Calculated properties

an isolated pair of neutral As and Pt atoms (lowest electronic state found, classical scattering by the repulsive part of the potential, Pt striking As at rest, by laboratory energy) was studied in scalar-relativistic r2SCAN (remark: not checked against measurements), where its nuclear stopping cross-section Sn(E) at E = 360 eV equals 678 eV Å², its nuclear stopping cross-section Sn(E) at E = 1081 eV equals 1350 eV Å², its nuclear stopping cross-section Sn(E) at E = 3604 eV equals 2560 eV Å² and its nuclear stopping cross-section Sn(E) at E = 10812 eV equals 4270 eV Å².
An O atom (bonded to 2 In and 1 Ga; 3.87 Å from the defect) at interstitial H (charge +1; as a hydroxyl; nearest metals Zn at 2.3 Å, Zn at 2.3 Å, Zn at 2.7 Å, Zn at 2.7 Å and Ga at 2.8 Å) in amorphous In-Ga-Zn oxide (In:Ga:Zn = 2:1:3) was studied in HSE06 on r2SCAN geometries (remark: such values missed their lab check; a learned potential made the glass), where its ¹⁷O C_Q equals 5.70 MHz.
Within ωB97M-V//ωB97X-D3(BJ), gaseous TeH(SH) (name: hydrido(sulfanyl)tellurium) is found to have a Te 5p weight in the excess-electron MO of the relaxed anion of 56 %, a S 3p weight in the excess-electron MO of the relaxed anion of 39 % and an RMS radius of the excess-electron orbital in the relaxed anion of 2.4 angstrom.
A surface Co atom (bonded to 9 Co, and to O and C of the adsorbate; level with the adsorbate-free surface's top heavy atom; one of 2 alike) beside reacted Mo(CO)6 (split into C5MoO5 (on Co) and CO (on Co)) on bare Co(0001) (coverage 1.19 per nm²) was studied in RPBE ΔSCF on r2SCAN+rVV10 geometries (remark: its lab check passed, but had no case like this; other products may be lower; about the mean of a spin-split line), where its EB(Co 2p3/2) − EB(substrate Co 2p3/2) equals -0.17 eV.
Within RPBE on r2SCAN geometries, a substitutional Ni impurity at the Co site in CoSi2 (space group Fm-3m, no. 225) (remark: not checked against measurements) is found to have a dissolution energy of Ni with elemental bulk Ni and Co as reference states of -0.04 eV.
a lone Ru adatom at a square-microfaceted A step on Rh(111) was studied in transition-state theory on RPBE with PBEsol's prefactor (remark: the same calculation in r2SCAN+rVV10 missed its lab check on barriers; functionals disagree on its spin), where its hop frequency per pathway on the terrace at 25 °C equals 1.2e+09 s⁻¹, its hop frequency per pathway on the terrace at 100 °C equals 6.2e+09 s⁻¹, its hop frequency per pathway on the terrace at 250 °C equals 4e+10 s⁻¹ and its hop frequency per pathway on the terrace at 400 °C equals 1.1e+11 s⁻¹.
A complex of a substitutional N impurity at the C site and interstitial O in 4H-CSi (4H polytype, charge -1, Cs symmetry, local vibrational mode: the 2nd highest of 2 found about its light atoms, mostly of atoms other than the defect's O and N, in a phonon gap) was studied in r2SCAN (remark: further local modes may be missing), where its fractional contribution of a nearby carbon atom to the kinetic energy of the mode (4th highest of 4 such contributions) equals 0.04, its mode KE fraction on one Si (1.78 Å from defect N) equals 0.02 and its mode kinetic energy fraction on the defect O equals 0.02.
(cyclopentadienyl)tris(dimethylamido)hafnium adsorbed on a full inhibitor layer of isopropanol (bound by iPrOH → C3H7O* + ½ H2; 4.0 per nm²) on W(110) (clean surface) (1.48 nm² slab cell, gas phase at 10 Pa) was studied in transition-state theory on r2SCAN+rVV10 (remark: not checked against measurements; with estimated vibrations), where its log10(equilibrium coverage) of the molecularly adsorbed species at 250 °C, as a fraction of sites and with reactions neglected equals -8.5.
Within PBEsol, a (110)-oriented TiO2/SiO2 superlattice in the rutile structure (1 and 3 cation planes in turn, stress-free, space group Pmm2, the ideal rutile cell's axes a ≤ b, single domain at 0 K and fixed strain) (remark: the same calculation in r2SCAN+rVV10 missed its lab check; its symmetry isn't settled; undoped rutile TiO2 comes out much too soft) is found to have an isotropic average of the static dielectric tensor of 18.7, an out-of-plane static dielectric constant of 17.2, a total (electronic + ionic) dielectric constant along a of 18.7, a static relative permittivity along the b axis of 18.7 and a total (ionic + electronic) dielectric constant in the c direction of 18.6.
Within harmonic transition-state theory on optB88-vdW//rev-vdW-DF2, the bond scission of adsorbed CH2CH that gives CH2* and CH* on the Si-terminated (10-12) surface of NbSi2 (remark: the same calculation in rev-vdW-DF2 missed its lab check on barriers; the barrier may be far too high, as the path may not begin at the reactant's lowest pose) is found to have a decadic logarithm of the forward rate coefficient in s⁻¹ at 200 °C of 5.4, a decadic logarithm of the forward rate coefficient in s⁻¹ at 300 °C of 6.7, a decadic logarithm of the forward rate coefficient in s⁻¹ at 400 °C of 7.7 and a log10 of the reverse rate constant in s⁻¹ at 300 °C, per site at unit coverages of 3.2.
Within r2SCAN with HSE06 band edges, interstitial W in O2Zr (space group P42/nmc, no. 137) (at the chemical-potential limit giving the lowest formation energy, Δμ(W) = 0 eV (elemental reference)) (remark: a lower state may be missing; an unsure finite-size correction; not checked against measurements) is found to have a formation energy in the +6 charge state with the Fermi level at the valence band maximum of -13.82 eV and a formation energy in the +4 charge state with the Fermi level at the valence band maximum of -8.53 eV.
An In atom (neighbours O at 2.05, 2.13, 2.22 and 2.30 Å; H at 1.89 Å; nearest metal Ga at 2.95 Å; 1.89 Å from the defect) at an O vacancy holding one H (charge +1; as H on metal; the missing O was bonded to 2 In and 1 Zn; nearest metals In at 2.1 Å, In at 2.1 Å, Zn at 2.2 Å, In at 3.2 Å and Zn at 3.2 Å) in amorphous InGaZnO_x (In/Ga/Zn molar ratio 5/1/3) was studied in LAK on r2SCAN geometries (remark: such values missed their lab check, which had only other elements; a learned potential made the glass; the sign means little, as η is near 1), where its C_Q(¹¹⁵In) equals 232 MHz and its quadrupolar asymmetry parameter ηQ equals 0.95.